Calculated properties

According to r²SCAN, an O atom (bonded to 3 In; 2.79 Å from the defect) at interstitial H (charge -1; as a hydroxyl; nearest metals Zn at 2.4 Å, In at 2.6 Å, In at 2.6 Å, In at 3.0 Å and In at 3.0 Å) in amorphous In-Ga-Zn oxide (In:Ga:Zn = 4:2:3) (remark: not checked against measurements; a learned potential made the glass; it may ionize in a larger cell; metals trap two of the electrons, and in HSE06 such forms are almost never as stable as charge +1; includes a lasting rearrangement of the glass; without the cell's charged background, about 0.2 eV higher per unit of positive charge; with the core hole its sign may differ) has an O 1s binding energy shift without final-state effects, relative to the O average in the defect-free film of -0.32 eV and an O 1s binding energy shift in the initial-state approximation, relative to the same atom without the defect of 0.02 eV. According to r2SCAN on r2SCAN+rVV10 geometries, a surface Ru atom (bonded to 9 Ru, and to N of the adsorbate; 1.2 Å below the adsorbate-free surface's top heavy atom) beside intact adsorbed 1,2,4-triazole on Ru(0001), with a quarter layer of O in hcp hollows (2×2) (coverage 0.99 per nm²) has a ground-state Bader charge of Ru of 0.15 e and a Bader charge on core-ionised Ru, counting the hole's positive charge of -0.15 e. At the HSE06 level, wurtzite-type Zn0.67Mg0.33O with calcium substituted on 8.33% of the cation sites (σ = 0, single SQS configuration, Zn28Mg16Ca4O48) (remark: not checked against measurements) shows a lattice constant a of 3.302 Å and a lattice constant c of 5.197 Å. At the LAK on r2SCAN geometries level, Si3Ge in the P-4m2 structure with 1.56% substitution of Ge by As (1.9×10²⁰ cm⁻³) (chemically ordered alloy, periodic neutral impurities, r2SCAN lattice of the undoped host, spin-orbit coupling neglected) (remark: not checked against measurements) shows a doping-induced valence band edge shift (aligned at the host cores) of -0.011 eV, a Bloch character retained by the valence band edge of 99 %, a VBM weight on As of 0.2 %, a ΔE_CBM (doped minus undoped, host cores aligned) of -0.046 eV, a spectral weight retained by the conduction band edge of 96 % and an As share of the CB edge of 2.6 %. At the HISS level, interstitial Fe in 4H-SiC (P63mc) (net spin 2 μB at charge 0 and 1 μB at charge -1) (remark: from an extrapolated curve; such barriers missed their lab check, and real ones can be far lower) shows a classical barrier to electron trapping by the defect in charge state 0, from configuration-coordinate curves of 0.00 eV. According to HSE06 on r2SCAN geometries, an In atom (bonded to 6 O; 3.01 Å from the defect) at interstitial H (charge -1; as H on metal; nearest metals In at 1.8 Å, In at 2.0 Å, In at 2.8 Å, In at 3.0 Å and In at 3.4 Å) in amorphous In-Ga-Zn oxide (In:Ga:Zn = 3:1:2) (remark: such values missed their lab check, which had only other elements; a learned potential made the glass; usually not the lowest form at this charge; includes a lasting rearrangement of the glass) has a ¹¹⁵In NQCC (C_Q) of 181 MHz. According to harmonic transition-state theory on RPBE//rev-vdW-DF2, cyclo[CCHCHCH(O)CHCH]_ads → cyclo[CCCHCH(O)CHCH]_ads + H_ads at the molybdenum (110) surface has a log10(k_f/s⁻¹) at 200 °C of 9.6, a log10(k_f/s⁻¹) at 300 °C of 10.2, a log10(k_f/s⁻¹) at 400 °C of 10.7 and a log10 of the reverse rate constant in s⁻¹ at 300 °C, per site at unit coverages of 4.5. According to r2SCAN+rVV10, Ce-doped monoclinic (P21/c) ZrO2 with 12.5% of the cation sites substituted, the dopants filling adjacent cation planes in turn, normal to the polar phase's c axis (no applied stress or strain, modeled with a Zr28Ce4O64 cell) (remark: not checked against measurements) has an energy relative to the polar orthorhombic Pca2_1 phase of -7.5 meV per formula unit. According to optB88-vdW//rev-vdW-DF2, NH3/Co(0001) (in-plane cell area 0.85 nm²) (remark: not checked against measurements) has an average adsorption energy per adsorbate at a coverage of 1.2 nm⁻² (negative if bound) of -0.90 eV, an average adsorption energy per adsorbate at a coverage of 2.4 nm⁻² (negative if bound) of -0.80 eV, an average adsorption energy per adsorbate at a coverage of 3.5 nm⁻² (negative if bound) of -0.71 eV, an average adsorption energy per adsorbate at a coverage of 4.7 nm⁻² (negative if bound) of -0.64 eV and an average adsorption energy per adsorbate at a coverage of 5.9 nm⁻² (negative if bound) of -0.53 eV. According to HSE06+rVV10 on r2SCAN+rVV10 geometries, a single In atom on freestanding graphene with a double vacancy (remark: not checked against measurements; a trap on the path costs more to leave; leaving the opening costs more) has an out-of-plane migration barrier through the layer from the landing site of 0.83 eV. According to HSE06 (partly with r2SCAN force constants) + T-matrix, interstitial Mg in β-Si3N4 (P63/m) (charge +2) (remark: not checked against measurements; the defect's scattering is probably a little low; a weak resonance can come from the cell's size; this method makes the pure crystal's conductivity far too high; rough, as an atom is too loosely held to be harmonic) has a resonance frequency for phonon scattering of 3.0 THz. According to r²SCAN, an O atom (bonded to 3 In at 2.07 to 2.13 Å) in amorphous indium gallium zinc oxide with an atomic ratio of In:Ga:Zn = 3:1:1 (non-defective cell, melt-quench realization 1) (remark: such values missed their lab check; a learned potential made the glass) has a C_Q(¹⁷O) of -3.64 MHz and a η_Q of 0.83.